DFT results

compound, symmetry, case, method, result
Cs-Ag compound CsAg, Fm-3m, -, r²SCAN+rVV10, incompressibility 7 GPa
In3Se2S2, Imma, -, r²SCAN, shear modulus 10 GPa; E-modulus 28 GPa
magnesium silicon arsenide, Pna21, -, DD-RSH-CAM with spin-orbit coupling, offset of the lowest direct gap above the band gap calculated with DD-RSH-CAM 0.24 eV
bismuth ruthenate pyrochlore, -, (110) surface plane, r²SCAN, specific surface energy 0.97 J/m^2
BP4O7N3, Cc, -, G₀W₀@r²SCAN, "theoretical lowest direct G₀W₀ quasiparticle gap including SOC 9.12 eV; theoretical ΔE_g (direct minus fundamental, SOC-corrected G0W0) 0.29 eV"
Cd5Te4S, R3m, -, "AMSET without the carriers' screening of phonons (r²SCAN's bands fitted to HSE06's, with spin-orbit coupling)", "relative contribution of polar optical phonons to electron scattering in the pure crystal at 600 K 96 %; AMSET n-type PF_best/PF_worst at 600 K and the optimal doping for the best axis 1.1; maximum n-type power factor along the best axis at 600 K (AMSET) 3.4 μW/(cm K²); electron conductivity σ_n at 600 K (10¹⁹ electrons/cm³, AMSET) 152 S/cm; electron drift mobility μ computed using AMSET at a carrier density of 10¹⁹ cm⁻³ and 600 K 95 cm²/Vs"
Li-Zr-Ni-In compound LiZrNiIn, F-43m, -, HSE, average volume per atom 15.7 Å³/atom
Pt-Cd-Bi compound PtCdBi, F-43m, -, r²SCAN+rVV10, shear modulus 28 GPa; E-modulus 76 GPa
magnesium thioaluminate, Cmcm, -, "a learned potential, quasi-harmonic to first order, on a structure that the potential relaxed and DFT didn't", "MLIP-predicted CLTE at room temperature, averaged over the three axes 7.3 ppm/K; mean α_L (ML potential, 300–1000 K) 8.2 ppm/K; average Grüneisen parameter at room temperature from a machine-learning potential 0.44; (∂P/∂T)_V at room temperature from a machine-learned interatomic potential 0.68 MPa/K; α_a(300 K) from a machine-learned interatomic potential 4.5 ppm/K; α_b (300 K, MLIP) 13.8 ppm/K"
CaDy3Mn4B16, Pm, -, r²SCAN, E_form -0.61 eV/atom
zirconium copper antimonide Zr2CuSb3, P-4m2, -, r²SCAN, shear modulus 48 GPa; E-modulus 123 GPa
SnCu2PbCaTe4, P1, -, r²SCAN+rVV10, average volume per atom 29.3 Å³/atom